Simulation summary

GGA-PBEsol gives a (010)-oriented In4O3Te3 surface (Cm) (4.2 Å film) an ionization energy of 5.7 eV.
PBE+D3 gives a (10-10)-oriented hexagonal SZn surface (10.0 Å film) an ionization energy of 6.1 eV. Experiment gives SZn (phase not stated) an ionisation energy of 7.5 eV.
revPBE gives the (11-20) surface of w-BN (P63mc) (7.6 Å film) an ionization energy of 6.5 eV.
rev-vdW-DF2 gives a sheet of Ga3Se2S (Cm) (2 layers) (remark: doubtful) an ionization energy of 6.0 eV.
HSE06@PBE gives a nanosheet of Mo2S3Se (Cm) (4 layers) (remark: doubtful) an ionization energy of 5.9 eV.
PBE0@PBE gives the (010) face of diaspore (AlHO2) (Pnma) (5.7 Å film) an ionization energy of 9.0 eV.
GGA-PBEsol predicts that a (110)-oriented chalcopyrite CuGaS2 surface (5.6 Å film) has an ionization energy of 5.5 eV.
r²SCAN predicts that a sheet of SnGeS3 (P21/c) (2 layers) has an ionization energy of 5.7 eV.
r2SCAN+D3(BJ) gives the (001) face of insoluble anhydrite (CaO4S) (10.5 Å film) an ionization energy of 7.5 eV.
GGA-PBE gives a (11-20)-oriented AsGa3Sb2 surface (P3m1) (4.2 Å film) an ionization energy of 4.8 eV.
PBE+D3(BJ) gives a nanosheet of GaGeTe (R-3m) (1 layer) an ionization energy of 5.0 eV.
LDA predicts that a (11-20)-oriented CdMgSSe surface (R3m) (6.2 Å film) has an ionization energy of 6.0 eV.
GGA-PBE gives a (0001)-oriented hexagonal GdH3O3 surface (3.6 Å film) an ionization energy of 5.5 eV.
GGA-PBEsol gives a (11-20)-oriented CdSb2Sn surface (R3m) (4.6 Å film) an ionization energy of 4.9 eV.
HSE06@PBE gives a sheet of 1T-HfSe2 (P-3m1) (2 layers) an ionization energy of 5.9 eV.
PBE+D3(BJ) predicts that a nanosheet of SSe3Zr2 (Cm) (1 layer) has an ionization energy of 5.7 eV.